- NiNbSi (space group Pnma), (210) surface, slab: large: DFT-r2SCAN adsorption energy E_ads of H at the r2SCAN level -0.86 eV
- Mn7MoAs2 (space group P4mm), (001) surface, slab: large: DFT-r2SCAN adsorption energy E_ads of H at the r2SCAN level -0.26 eV, adsorption energy E_ads of S at the r2SCAN level -0.76 eV, E_ads(H) − E_ads(S) (r2SCAN) 0.50 eV
- Pd3B (space group Pnma), (001) surface: DFT-r2SCAN adsorption energy E_ads of H at the r2SCAN level -0.49 eV, adsorption energy E_ads of S at the r2SCAN level -1.53 eV, E_ads(H) − E_ads(S) (r2SCAN) 1.04 eV
- WGeSi (space group P4/nmm), (001) surface, slab: large: DFT-r2SCAN adsorption energy E_ads of H at the r2SCAN level -0.22 eV, adsorption energy E_ads of Cl at the r2SCAN level -0.84 eV, E_ads(H) − E_ads(Cl) (r2SCAN) 0.62 eV
- GaPd6Sb (space group P4/mmm), (112) surface, slab: large: DFT-r2SCAN adsorption energy E_ads of H at the r2SCAN level -0.65 eV, adsorption energy E_ads of S at the r2SCAN level -1.13 eV, E_ads(H) − E_ads(S) (r2SCAN) 0.48 eV
- Zn7Ir22Nb7 (space group C2/m), (001) surface, slab: large: DFT-r2SCAN adsorption energy E_ads of H at the r2SCAN level 0.02 eV
- Fe6MnB2 (space group Immm), (111) surface: DFT-r2SCAN adsorption energy E_ads of H at the r2SCAN level -0.81 eV
- YAu2 (space group I4/mmm), (001) surface, slab: large: DFT-r2SCAN adsorption energy E_ads of H at the r2SCAN level -0.19 eV, adsorption energy E_ads of S at the r2SCAN level -1.93 eV, E_ads(H) − E_ads(S) (r2SCAN) 1.74 eV
- PtRhCsGe2 (space group I-4m2), (001) surface, slab: large: DFT-r2SCAN adsorption energy E_ads of H at the r2SCAN level 0.20 eV, ΔE_ads(CO) at the r²SCAN level -0.33 eV, r2SCAN adsorption energy of H relative to that of CO 0.53 eV
- TaCu6O8 (space group I422), (100) surface: DFT-r2SCAN adsorption energy E_ads of H at the r2SCAN level -0.92 eV
- Ni3Se8 (space group R-3), (10-11) surface, slab: large: DFT-r2SCAN adsorption energy E_ads of H at the r2SCAN level -0.13 eV, ΔE_ads(OOH) at the r²SCAN level 4.11 eV, r2SCAN adsorption energy of H relative to that of OOH -4.24 eV
- La5Sb2Te2 (space group I4/mmm), (001) surface, slab: large: DFT-r2SCAN adsorption energy E_ads of H at the r2SCAN level 0.04 eV, ΔE_ads(CO) at the r²SCAN level -0.66 eV, r2SCAN adsorption energy of H relative to that of CO 0.70 eV
- Bi3AuPd (space group P21/m), (001) surface, slab: large: DFT-r2SCAN adsorption energy E_ads of H at the r2SCAN level 0.20 eV, ΔE_ads(CO) at the r²SCAN level -0.85 eV, r2SCAN adsorption energy of H relative to that of CO 1.06 eV
- AuIrMn2 (space group P4/nmm), (001) surface, slab: large: DFT-r2SCAN adsorption energy E_ads of H at the r2SCAN level 0.11 eV, adsorption energy E_ads of O at the r2SCAN level 2.28 eV, E_ads(H) − E_ads(O) (r2SCAN) -2.17 eV
- Mg3Sc2Si3 (space group P63/mcm), (10-12) surface, slab: large: DFT-r2SCAN adsorption energy E_ads of H at the r2SCAN level -0.57 eV, adsorption energy E_ads of N at the r2SCAN level -2.00 eV, E_ads(H) − E_ads(N) (r2SCAN) 1.42 eV
- CoCuZnGa (space group F-43m), (110) surface, slab: large: DFT-r2SCAN adsorption energy E_ads of H at the r2SCAN level -0.35 eV, ΔE_ads(CH3) at the r²SCAN level 0.98 eV, r2SCAN adsorption energy of H relative to that of CH3 -1.33 eV
- CeSi (cerium monosilicide) (space group Cmcm), (021) surface: DFT-r2SCAN adsorption energy E_ads of H at the r2SCAN level -0.49 eV, adsorption energy E_ads of N at the r2SCAN level -1.62 eV, E_ads(H) − E_ads(N) (r2SCAN) 1.13 eV
- Pb2InCu (space group Ccce), (010) surface: DFT-r2SCAN adsorption energy E_ads of H at the r2SCAN level 0.54 eV
- Ti3Sc2CN4 (space group Cmcm), (010) surface, slab: large: DFT-r2SCAN adsorption energy E_ads of H at the r2SCAN level 0.39 eV
- Co4Ge3As (space group Pmn21), (210) surface: DFT-r2SCAN adsorption energy E_ads of H at the r2SCAN level -0.40 eV, adsorption energy E_ads of S at the r2SCAN level -1.10 eV, E_ads(H) − E_ads(S) (r2SCAN) 0.70 eV
- Sn2In2Cu (space group P4bm), (001) surface, slab: large: DFT-r2SCAN adsorption energy E_ads of H at the r2SCAN level 0.44 eV
- MoGe2 (space group P6222), (0001) surface, slab: large: DFT-r2SCAN adsorption energy E_ads of H at the r2SCAN level -0.34 eV, adsorption energy E_ads of S at the r2SCAN level -1.33 eV, E_ads(H) − E_ads(S) (r2SCAN) 0.99 eV
- Ni5IrTe4 (space group Pm), (001) surface, slab: large: DFT-r2SCAN adsorption energy E_ads of H at the r2SCAN level -0.48 eV, adsorption energy E_ads of S at the r2SCAN level -0.04 eV, E_ads(H) − E_ads(S) (r2SCAN) -0.44 eV
- PtRh3Ge4 (space group Pm), (011) surface, slab: large: DFT-r2SCAN adsorption energy E_ads of H at the r2SCAN level -0.33 eV
- Ta6Al7 (space group R-3m), (0001) surface, slab: large: DFT-r2SCAN adsorption energy E_ads of H at the r2SCAN level -0.65 eV
- Ti3HfS6 (space group R-3), (11-23) surface, slab: large: DFT-r2SCAN adsorption energy E_ads of H at the r2SCAN level 0.13 eV
- Ru2CuI6 (space group Cm), (001) surface, slab: large: DFT-r2SCAN adsorption energy E_ads of H at the r2SCAN level 0.32 eV, ΔE_ads(CO) at the r²SCAN level -0.58 eV, r2SCAN adsorption energy of H relative to that of CO 0.90 eV
- GaCu4 (space group I4/m), (121) surface, slab: large: DFT-r2SCAN adsorption energy E_ads of H at the r2SCAN level -0.40 eV, adsorption energy E_ads of S at the r2SCAN level -1.28 eV, E_ads(H) − E_ads(S) (r2SCAN) 0.88 eV
- FePd3Cd (space group Cmmm), (010) surface, slab: large: DFT-r2SCAN adsorption energy E_ads of H at the r2SCAN level -0.09 eV, adsorption energy E_ads of O at the r2SCAN level 1.59 eV, E_ads(H) − E_ads(O) (r2SCAN) -1.68 eV
- Hf2ZnGa3 (space group Cmmm), (311) surface, slab: large: DFT-r2SCAN adsorption energy E_ads of H at the r2SCAN level -0.63 eV
- Cu4Te3S (space group I-42m), slab: large: DFT-r2SCAN adsorption energy E_ads of H at the r2SCAN level -0.11 eV, ΔE_ads(OOH) at the r²SCAN level 4.18 eV, r2SCAN adsorption energy of H relative to that of OOH -4.29 eV
- Hg2Cu2MnTi2 (space group I4/mmm), (001) surface, slab: large: DFT-r2SCAN adsorption energy E_ads of H at the r2SCAN level 0.43 eV